First-principles data

- Ba$_2$CdTeO$_6$ in R$\bar{3}$, neutral cadmium-on-barium antisite, 30-atom supercell, referenced to the pure elements: r2SCAN+D3(BJ) (remark: doubtful: it includes the strain energy of another functional's geometry) E$_f$ 5.38 eV
- HfPtTe4 in P-3m1, neutral Te vacancy (next to 3 Hf), 24-atom cell, from the pure elements: rev-vdW-DF2 (remark: doubtful: it includes the strain energy of another functional's geometry) E$_f$ 3.46 eV
- Hf$_2$MnRh in P4/mmm, neutral manganese-on-rhodium antisite, 32-atom supercell, referenced to the pure elements: DFT (PBEsol) E$_f$ 1.87 eV
- Ti$_4$Fe$_5$Al in P4/mmm, neutral missing iron atom (next to 6 Fe and 8 Ti), 40-atom supercell, referenced to the pure elements: AM05 (remark: doubtful: it includes the strain energy of another functional's geometry) E$_f$ 2.42 eV
- PdIn in C2/m, neutral missing indium atom (next to 5 In and 6 Pd), 30-atom host supercell, In-rich regime: HSE06 hybrid DFT (remark: doubtful: it includes the strain energy of another functional's geometry) E$_f$ 2.15 eV
- Mg$_3$YPd$_4$ in P4/mmm, neutral missing palladium atom, 32-atom supercell, referenced to the pure elements: HSE06 hybrid DFT (remark: doubtful: it includes the strain energy of another functional's geometry) E$_f$ 1.88 eV
- Ba2Ag4InSn3 in P-4m2, neutral Ag vacancy (site 2 of 3), 30-atom cell, from the pure elements: HSE06 hybrid DFT (remark: doubtful: it includes the strain energy of another functional's geometry) E$_f$ 1.04 eV
- ScHf$_6$N$_8$ in Fm$\bar{3}$m, neutral scandium-on-hafnium antisite, 30-atom supercell, referenced to the pure elements: r2SCAN meta-GGA (remark: doubtful) E$_f$ -0.33 eV